Simulation summary

Mg2Si [P-62m], (10-10) surface, 18.2 Å film
functional: rev-vdW-DF2
WF: 3.86 eV

rhombohedral HfGe$_{4}$SiN$_{8}$ [R3m], neutral $\mathrm{V_{N}}$ defect (next to 4 Ge), calculated in a cell of 28 atoms
functional: r2SCAN
mean outward displacement of first-shell atoms from the defect site: 0.020 Å
maximum host-atom displacement: 0.076 Å

monoclinic Hf$_{3}$Pt$_{2}$Se$_{10}$ [C2/m], two-dimensional structure, number of layers: 2
functional: HSE06+D3
cleavage energy E$_{cl}$: 0.27 J/m²

Zr3Se4 [C2/m]
functional: HSE06
near-Fermi-level density of states (DOS, window half-width ≈ 0.2 eV): 0.447 states/eV per atom

orthorhombic TiRuPtSn [Imm2]
functional: MACE-MPA-0 (machine-learned potential)
second-order elastic constant C$_{44}$: 54.24 GPa
Poisson's ratio (Voigt–Reuss–Hill average): 0.346
polycrystalline P-wave velocity: 4.899 km s⁻¹
polycrystalline transverse sound velocity: 2.380 km s⁻¹
θ$_{D}$ from elastic constants: 315.7 K

Hf2CrN3 [Immm], (001) surface, 9.2 Å film
functional: PBEsol
near-Fermi-level density of states (DOS, window half-width ≈ 0.2 eV): 0.379 states/eV per atom
DOS spin polarization near E$_{F}$: 10.71 %
largest single-site spin moment (m$_{max}$): 2.257 μ_B

monoclinic PdSe$_{2}$ [P2$_{1}$/c], $\mathrm{Pt_{Pd}}$ defect, 1 of 12 replaced
functional: r2SCAN+rVV10
remark: doubtful: it includes the strain energy of another functional's geometry
substitutional energy: -0.02 eV

monoclinic Sc$_{2}$Ge$_{2}$Te$_{5}$ [Cm], (010) surface plane, 5.8 Å thick film
functional: PET-MAD-S 1.6 (machine-learned potential)
surface energy: 0.18 J/m²

orthorhombic Hf$_{2}$Ti$_{2}$Mn$_{3}$Ir [Pmmm]
functional: vdW-DF-cx
near-Fermi-level density of states (DOS, window half-width ≈ 0.4 eV): 0.923 states/eV per atom
DOS spin polarization near E$_{F}$: -30.95 %
largest single-site spin moment (m$_{max}$): 0.538 μ_B

orthorhombic Ga$_{3}$B$_{2}$As$_{5}$ [Imm2], neutral $\mathrm{V_{As}}$ defect (next to 2 B and 2 Ga), 50-atom supercell, referenced to the pure elements
functional: HSE06
remark: doubtful: it includes the strain energy of another functional's geometry
ΔE$_{f}$: 3.34 eV

LaScPd2 [P4/mmm], neutral Pd-on-Sc antisite, 32-atom cell
functional: PBEsol
near-Fermi-level density of states (DOS, window half-width ≈ 0.4 eV): 0.797 states/eV per atom

orthorhombic InGa$_{4}$N$_{5}$ [Imm2], $\mathrm{P_{N}}$ defect (next to 2 Ga and 2 In), 1 of 15 replaced
functional: MACE-MPA-0 (machine-learned potential)
substitutional energy: 1.61 eV

tetragonal LaRhAsO [P4/nmm]
functional: PBEsol
near-Fermi-level density of states (DOS, window half-width ≈ 0.2 eV): 0.544 states/eV per atom
G$_{Hill}$: 47.74 GPa
Young's modulus (Voigt–Reuss–Hill average): 123.7 GPa
second-order elastic constant C$_{11}$: 189.3 GPa
second-order elastic constant C$_{12}$: 63.06 GPa
second-order elastic constant C$_{13}$: 75.74 GPa

trigonal Cr$_{2}$S$_{3}$Se [P3m1], neutral $\mathrm{V_{Se}}$ defect, 24-atom supercell, referenced to the pure elements
functional: MACE-MPA-0 (machine-learned potential)
remark: doubtful: it includes the strain energy of another functional's geometry
ΔE$_{f}$: 0.52 eV

Co4Pt5Zn [P4/mmm]
functional: HSE06
remark: doubtful: the cell isn't fully relaxed
bulk elastic modulus: 163 GPa

tetragonal ScPd$_{7}$As$_{2}$ [I4/mmm], (100) surface plane, 4.0 Å thick film
functional: r2SCAN
mean nearest-neighbor separation: 2.500 Å
slab thickness between the outermost nuclei: 2.145 Å
minimum nearest-neighbour distance: 2.452 Å